First-principles data

SiC in P63mc, Ti on Si's site at the double Shockley stacking fault (6,2) on (0001), 4H polytype, Zhdanov numbers counted towards the Si face, charge 0, relative to its cubic site in the bulk | HSE06 on r²SCAN geometries (VASP) (remark: not checked against measurements) | site energy at 0.9 Å from the fault center toward the anion face (cubic stacking): 0.083 eV | site energy ΔE in a cubic stacking environment, 1.6 Å from the centre of the planar defect towards the cation-terminated face: 0.082 eV | site energy ΔE in a cubic stacking environment, 4.1 Å from the centre of the planar defect towards the cation-terminated face: 0.078 eV